DFT results

alpha-alumina (space group R-3c), Mg–Zn defect pair (MgAl–ZnAl), charge 0, spin 1, about C1 symmetry, nucleus: Mg with 6 O at 1.93 to 2.07 Å, part of the defect, 1.99 Å from the atom with the most spin | PBEsol on HSE06 geometries | magnesium-25 quadrupole coupling constant eQV_zz/h -3.54 MHz | atomic spin population (Voronoi partitioning) -0.002 electrons